At the r²SCAN level, Na2AgTlF6 [R3] (-3% biaxial strain in the (11-20) plane, other dimensions held) (remark: doubtful) shows an orientationally averaged effective hole mass (harmonic average) of 9.128 m₀. At the GGA-PBEsol level, wurtzite magnesium telluride shows an orientationally averaged effective hole mass (harmonic average) of 0.443 m₀.